{"formula": "amorphous SiO2 with 4.1 OH per nm²", "case": "(cyclopentadienyl)tris(dimethylamido)hafnium adsorbed on a full inhibitor layer of pivalic acid (bound by tBuCOOH + OH* → C5H9O2* + H2O; 2.8 per nm²), less one molecule per cell,, 1.45 nm² cell", "xc": "r2SCAN+rVV10", "remark": "one patch of a glass that a learned potential made; the slab has a lower form", "minimum molecule–inhibitor H–H distance [Å]": 2.21, "h(Hf) of the precursor above the uppermost heavy atom of the unperturbed layer [Å]": -0.1, "adsorbate net charge from Bader analysis [e]": 0.02}